DFT results

GdYZr3N5 [Cm]; DFT (r2SCAN); compression modulus: 219 GPa
La2Al3SiH2 [No. 44]; DFT (r2SCAN); magnetization M: 0.0 μ_B/atom
tungsten manganese beryllium boride W2Mn4BeB2 [No. 140]; DFT (r2SCAN); mean atomic volume: 11 Å³/atom
Cs3MnF5 [P4/mmm], compare: mixture; DFT-LDA; volume in the local-density approximation: 19.50 Å³/atom; E_form calculated within the LDA: -2.733 eV/atom; maximum local magnetic moment (LDA): 4.02 μ_B
calcium scandium ruthenium oxide Ca2ScRuO6 [No. 14]; DFT (r2SCAN); magnetization M: 0.0 μ_B/atom
iron fluoride FeF4 [No. 109]; hybrid DFT (HSE06); magnetization M: 0.0 μ_B/atom
potassium silver vanadium sulfide K2AgVS4 [No. 70]; r2SCAN+rVV10; magnetization M: 0.0 μ_B/atom
TiBr2 [Fd-3m]; r2SCAN+U+rVV10; density: 4.22 g/cm3; decomposition energy ΔEd (compound minus competing phases): 9 meV/atom [lab value: TiBr2 (CdI2 type, P-3m1): density = 4.66 g/cm³ (X-ray diffraction)]
Cr2SbO6 [No. 163]; DFT (PBE); formation enthalpy: -1.6 eV/atom
cesium iron chromium selenide CsFeCr4Se8 [No. 12]; DFT (r2SCAN) (remark: the magnetic order is undecided); largest site-resolved magnetic moment: 3.65 μ_B; magnetization: 0.00 T; unsigned degree of spin polarisation at EF: 0.0 %; magnetic energy difference ΔE = E_other − EFM (lowest-energy other order): -11.5 meV per magnetic atom
Cs6HgBi2 intermetallic [No. 225]; DFT (PBE); largest site-resolved magnetic moment: 0.26 μ_B; magnetization: 0.03 T; unsigned degree of spin polarisation at EF: 32 %; magnetic energy difference ΔE = E_other − EFM (lowest-energy other order): 13 meV per magnetic atom
Sc2ClF5 [No. 10]; hybrid DFT (HSE06); calculated bandgap energy: 6.1 eV